Simulation summary

Calculations on the reaction Cu(P(CH3)3)(acac)* → Cu(P(CH3)3)* + acac* on Al-terminated θ-CuAl2(001) precovered with 1.6 acac per nm² (1.83 nm² cell, acac: acetylacetonate) with harmonic transition-state theory on rev-vdW-DF2 (remark: this method missed its lab check on clean surfaces' barriers; the layer rearranges into a higher form than its reference, and a lower one may exist; any barrier to entering the layer is left out; only an estimate, as no saddle converged; may be too fast, as any rise to the separated fragments isn't counted) yield a log10(s_r) at 300 °C, with s_r the reactive sticking coefficient without blocking by the layer of 0.0.

With a mean-field microkinetic model on r2SCAN+rVV10//rev-vdW-DF2 (worse than guessing on published processes), we obtain for a thermal MoBr4–NH3–H2 ABC ALD cycle for Mo2N on the Mo/N-terminated (001) face of β-Mo2N (doses: 10 Pa for 2 s then 100 Pa for 10 s then 100 Pa for 10 s, with 5 s purges) (remark: this model missed its lab check; the model lacks some of a nitride's states, so a lack of growth may be false; growth from the precursor alone may be false; saturation is unsure, as dense layers rebuild the surface; no growth of Mo2N; that may be false, as this functional puts deposition too far uphill) a net GPC (Mo, 200 °C) of 0.00 atoms/nm², a net GPC (N, 200 °C) of 0.00 atoms/nm², a net GPC (Mo, 300 °C) of 0.054 atoms/nm² and a net GPC (N, 300 °C) of 0.054 atoms/nm².

With HSE06, we obtain for Rh on Al's site in InAl3P4 (P-43m) (an ordered alloy) (remark: less sure for a partly filled d or f shell; a charge may not be stable; the host's gap may be too narrow) a (+2/+1) double donor level above the valence band of 0.07 eV and a (+2/+1) double donor level below the conduction band of 2.33 eV.

Calculations on the reaction AlH3(N(CH3)3)* → AlH2(N(CH3)3)* + H* on Ir(111) precovered with 2.5 Me-amd per nm² (1.61 nm² cell, Me-amd: N,N'-dimethylacetamidinate) with RPBE//rev-vdW-DF2 (remark: the clean surface's cell may differ in width) yield a transition-state energy relative to that on the clean surface, both referenced to the gas phase of 2.46 eV.